* ZnSe (zinc selenide) (space group F-43m), substitutional Na on the Zn site at the Zn-core 30° Shockley partial, Burgers vector 1/6⟨112⟩, line along ⟨110⟩, glide plane (111), core structure: glide set, unreconstructed, one defect per 16.0 Å of line: HSE06 on r2SCAN geometries (remark: not checked against measurements) most stable charge state (at the core, Fermi level at mid-gap) -1 e, most stable charge state (in the bulk, Fermi level at mid-gap) -1 e
* single Ti interstitial in amorphous SiOₓ, x = 1.5, electron chemical potential at midgap: HSE06 on r2SCAN geometries (remark: not checked against measurements; the glass is a bond-switching model; charge or spin leaves the guest in some cells) most stable charge state 1 e
* Si (space group Fd-3m), interstitial Si at the perfect 60° dislocation, Burgers vector 1/2⟨110⟩, line along ⟨110⟩, glide plane (111), core structure: glide set, with a 5/7 ring and its core atoms paired along the line, one defect per 15.4 Å of line: HSE06 on r2SCAN geometries (remark: not checked against measurements) most stable charge state (at the core, Fermi level at mid-gap) 0.00 e, most stable charge state (in the bulk, Fermi level at mid-gap) 2 e, transition level above the bulk valence band (+2/+1, in the bulk) 0.70 eV, transition level above the bulk valence band (+1/0, in the bulk) 0.76 eV, transition level above the bulk valence band (0/-1, in the bulk) 0.96 eV
* amorphous SrTiO3 with one added Ru atom, electron chemical potential at midgap: DFT-r2SCAN (remark: not checked against measurements; a learned potential made the glass) most stable charge state 2 e
* extra Mn atom in amorphous fluorosilicate glass (SiOF) with 7% F, electron chemical potential at midgap: r2SCAN+rVV10 on r2SCAN geometries (remark: not checked against measurements; the glass is a bond-switching model; no lower charge was tried) most stable charge state 1 e
* Ge (germanium) (space group Fd-3m), Ni substituting for Ge at the 90° Shockley partial, Burgers vector 1/6⟨112⟩, line along ⟨110⟩, glide plane (111), core structure: glide set, with the single-period reconstruction, one defect per 16.1 Å of line: HSE06 on r2SCAN geometries (remark: not checked against measurements; an electronic state is unsure) most stable charge state (at the core, Fermi level at mid-gap) -1 e, most stable charge state (in the bulk, Fermi level at mid-gap) -1 e, transition level above the bulk valence band (0/-1, at the core) 0.18 eV, transition level above the bulk valence band (0/-1, in the bulk) 0.10 eV, transition level above the bulk valence band (-1/-2, in the bulk) 0.40 eV
* an extra La atom in amorphous HfO2, Fermi level at mid-gap: HSE06 on r2SCAN geometries (remark: not checked against measurements; a learned potential made the glass) most stable charge state 3 e
* amorphous CaMgSi2O6 with one added La atom, electron chemical potential at midgap: DFT-r2SCAN (remark: not checked against measurements; a learned potential made the glass) most stable charge state 3 e